First-principles data

CHCHCHCHC(CH)O(a) → CHCHCHCHC(C)O(a) + H(a) on the Ir(211) facet | harmonic transition-state theory on optB88-vdW//rev-vdW-DF2 (remark: the same calculation in rev-vdW-DF2 missed its lab check on barriers) | log10(k$_f$/s⁻¹) at 200 °C: 2.8 | log10(k$_f$/s⁻¹) at 300 °C: 4.7 | log10(k$_f$/s⁻¹) at 400 °C: 6.0 | common logarithm of the rate constant of the back reaction in s⁻¹ per site, at 300 °C and unit coverages: 2.2
the reaction Mo(N(CH3)2)4* → Mo(N(CH3)2)3* + N(CH3)2* on Mo(110) precovered with 4.6 O per nm², 1.75 nm² cell | harmonic transition-state theory on RPBE//rev-vdW-DF2 (remark: the barrier may be too high, as the path starts above the reactants' lowest state; the saddle has no imaginary mode on a rigid slab; may be too fast, as any rise to the separated fragments isn't counted) | log10(k$_f$/s⁻¹) at 200 °C: 7.7 | log10(k$_f$/s⁻¹) at 300 °C: 8.6 | log10(k$_f$/s⁻¹) at 400 °C: 9.1 | log10 of the reactive sticking probability at 300 °C, assuming no blocking by the layer: -13.9